| Formula | Symmetry | Case | Functional | Result |
|---|---|---|---|---|
| AgMg₅Rh | #123 | - | r²SCAN+SOC | ΔH_f -0.20 eV atom⁻¹ |
| Cs₂H₆Si | #225 | -1% uniaxial strain parallel to [001] | DFT-PBEsol | calculated direct gap E_g,dir 2.755 eV |
| monoclinic benzene (C6H6) | P21/c | at 3 GPa | DFT (LDA) | electron effective mass m* 0.94 m_e |
| Al₃AsPSb | #156 | in the unit cell of Ga₃PAsSb | HSEsol | calculated direct gap E_g,dir 1.250 eV |